Simulation summary

r2SCAN gives the (11-20) surface of Ir3Ni [P-6m2] (4.0 Å film) a surface energy γ of 2.9 J m⁻².